Compound  Case  Method  Remark  Result
electron-induced heterolytic cleavage AlCl(NiPr2) → Al(NiPr2)⁺ + Cl⁻ in the gas phase  -  ωB97M-V//ωB97X-D3(BJ)  not checked against measurements  Eth (thermochemical, 0 K) 7.07 eV
slab of Si0.5Ge0.5(100)-(2×1) with each dimer atom capped by a single H and HCl subsequently added at an areal density of 1.6 nm⁻²  recoil ejection of SiH2 from the surface, kick along the outward normal to the group SiH2 as a whole, which has 1 Si-Si and 1 Si-Ge bonds to the surface and whose Si lies 1.87 Å below the highest atom, 1.22 nm² cell at 0 K, one trajectory after a recoil of 5.673 eV  r2SCAN molecular dynamics  -  out-of-plane translational kinetic energy of the SiH2 group at time 182.15 fs 0.14 eV
calcium-doped ZrO2 in the polar Pca2_1 phase, Ca on 3.12% of cation sites with compensating V_O on 1.56% of O sites  Zr31CaO63 SQS (one configuration), (001) film strained biaxially by 0%, collective polarization reversal, o-t-o path  r2SCAN+rVV10  -  volume per cation site (TS) 34.10 Å^3; calculated VBM–CBM gap (at the transition state) 4.27 eV
SiO2 layer on the (110) surface of silicon  Si atom (bonded to 3 Si at 2.35 to 2.40 Å; 2.2 Å from the defect's centre; 4.6 Å into the Si from the interface) at a Si vacancy (charge -1; spin moment 1 μB; 4.8 Å into the Si from the interface) in a stack  PBEsol ΔSCF on HSE06 geometries  atoms' shifts narrowly missed their lab check; one small model of the interface; includes a move of the unpaired electrons, which photoemission may not show; the frozen core made Si's shifts 12% too large in test molecules  final-state component of the Si 2p CLS vs. the same atom in the defect-free cell -0.42 eV
otherwise clean Si(001)-2×1 under −3.0% in-plane strain  reaction BH2* → BH* + H* (decomposition of an adsorbed fragment; the group's H moves to a surface Si atom that is three or more bonds from its site, and its B atom bonds to a surface Si atom that is two bonds from its site) at the two atoms of one dimer (Si-BH2 and Si-H), A = 2.22 nm² per surface cell  RPBE//r2SCAN+rVV10  not checked against measurements; the surface rearranged as it relaxed  reaction energy to the product, at the best site found -0.63 eV
amorphous SiO2 dried to 1.4 free OH per nm², with strained Si atoms exposed  reaction O-H* + B2H6 → O-B2H5* + H2, lateral cell area 1.45 nm², under 10 Pa of gas  transition-state theory on rev-vdW-DF2//r2SCAN+rVV10  this method missed its lab check on sticking probabilities; one patch of a glass that a learned potential made; other bonds change too; the slab has a lower form; with estimated vibrations  log10 of the forward rate constant from the adsorbed state (s⁻¹) at 250 °C 0.7
β-trisilicon tetranitride  phosphorus dopant on a nitrogen site, charge 0, on the N site with 3 Si at 1.73 to 1.74 Å, atom: N with 3 Si at 1.75 Å, 4.8 Å from the defect  PBEsol ΔSCF on r2SCAN geometries  such values missed their lab check  N 1s binding energy shift with respect to the corresponding site in the pristine bulk 0.19 eV; N 1s core-level shift with respect to the site-averaged pristine bulk value 0.28 eV
breithauptite (nickel monoantimonide)  -  DFT-PBEsol  not checked against measurements  total Fermi surface area, summed over both spins 31.9 Å⁻²; vF (Fermi-surface average) 7.93 ×10⁵ m/s; density of states at the Fermi level 0.495 states/(eV atom)
w-GaN:Sc with Sc at 16.7% of cation sites  zero stress, one Ga40Sc8N48 special quasirandom structure (SQS)  r2SCAN+rVV10  -  Q_Bader(Ga), mean 1.65 e; Q_Bader(Sc), mean 1.90 e; Q_Bader(N), mean -1.70 e
HfO2 on SiO2/Si(110)  interstitial O (charge -2; 0.8 Å into the amorphous HfO2 from the SiO2/HfO2 interface nearest the channel's lower face; nearest its centre are O at 0.0 Å, Hf at 2.0 Å and Hf at 2.1 Å) in a stack  PBEsol on HSE06 geometries  atoms' shifts narrowly missed their lab check; one small model of the interface; includes a wider rearrangement of the stack  initial-state O 1s BE with the defect minus that without it, for one atom 2.8 Å from the defect center -0.35 eV; initial-state O 1s BE with the defect minus that without it, for one atom 2.9 Å from the defect center -0.92 eV; initial-state O 1s BE with the defect minus that without it, for one atom 3.0 Å from the defect center -0.38 eV; defect-induced ΔEB(O 1s) (initial state, one atom 3.2 Å from the defect center, lower of 2 distinct values there) -0.46 eV; initial-state O 1s core-level shift (CLS) in binding energy due to the defect for a single atom at 3.2 Å from its centre (higher in value of 2 inequivalent sites there) -0.36 eV; initial-state Hf 4f BE with the defect minus that without it, for one atom 3.2 Å from the defect center -0.51 eV
ordinary Zn-O bond in the near-interface region of a-SiO2 on a-InGaZnO4, model 2  0.1 Å into the amorphous SiO2 from interface 1, total charge 0, reaction: Zn-O + H2O → Zn-OH + H-O  RPBE  one path at one site in one model; the start is hardly a minimum; no saddle lies above both ends; not checked against measurements  forward barrier height 0.00 eV
clean Au(111)  ordered monolayer of the phosphonic acid C18H39O3P (R-PO(OH)2 → RPO3H* + ½ H2, R = octadecyl), Γ = 4.58 molecules nm⁻², 1/cell  rev-vdW-DF2  this kind of calculation missed its lab check; such changes were mostly too negative; without the herringbone reconstruction  work function shift ΔΦ on coating -1.15 eV